We ran HSE06 on nitrogen substituting for oxygen near the interface of amorphous SiO<sub>2</sub> on amorphous InGaZnO<sub>4</sub> (d = 0.3 Å from interface 1 into a-SiO<sub>2</sub>, first shell 1 In / 1 Si / 1 Zn) (remark: one site in one model; a metastable level; includes a wider rearrangement of the stack; not converged with the cell's size; this method missed its lab check; includes rebonding) and found that its vertical trap level E<sub>T</sub> − E<sub>V</sub>(a-InGaZnO<sub>4</sub>) for charge +1 → +2 is -0.12 eV, its relaxation energy after the vertical transition from charge +1 to +2 is 1.45 eV and its mass-weighted distortion ΔQ (+2/+1) is 19.7 amu^½ Å.